First-principles data

With DFT (r2SCAN), we obtain for nitrogen trapped by the boron vacancy in titanium diboride (TiB2) (P6/mmm, #191) (N next to 3 B) a N vibrational energy ħω (lowest of three modes, frozen host lattice) of 48 meV, an energy quantum of the second-highest of the three localised nitrogen vibrations with the host held fixed of 56 meV and a highest of the three localised-mode energies of nitrogen (frozen host) of 56 meV.